Calculated properties

[GGA-PBE] Cs2NaTlAs2 (Ibam): density ρ = 4.97 g cm⁻³, ΔE vs. competing phases = -19 meV/atom, cohesive energy (E_coh) = 2.13 eV/atom
[GGA-PBE] Li2BeS2 (Pna21): density ρ = 1.95 g cm⁻³, ΔE vs. competing phases = 108 meV/atom, cohesive energy (E_coh) = 3.75 eV/atom
[r2SCAN+rVV10] orthorhombic Cs2NiP2 (Cmcm, #63): density ρ = 4.41 g cm⁻³, ΔE vs. competing phases = -39 meV/atom, cohesive energy (E_coh) = 3.32 eV/atom
[r²SCAN] cubic P2Se3 (I213, #199): density ρ = 2.28 g cm⁻³, ΔE vs. competing phases = 89 meV/atom, cohesive energy (E_coh) = 2.87 eV/atom
[r²SCAN] monoclinic FrSb3F10 (C2/m, #12): density ρ = 4.61 g cm⁻³, ΔE vs. competing phases = 69 meV/atom
[r²SCAN] monoclinic MnCrVS3 (Cc, #9): density ρ = 4.31 g cm⁻³, ΔE vs. competing phases = 51 meV/atom, cohesive energy (E_coh) = 4.44 eV/atom
[GGA-PBE] tetragonal K3Si2F11 (I4/mmm, #139): density ρ = 2.53 g cm⁻³, ΔE vs. competing phases = 8 meV/atom, cohesive energy (E_coh) = 4.67 eV/atom
[r²SCAN] cubic LiMgPtSb (F-43m, #216): density ρ = 8.50 g cm⁻³, ΔE vs. competing phases = 132 meV/atom, cohesive energy (E_coh) = 3.54 eV/atom, total DOS at the Fermi energy = 0.08 per eV per atom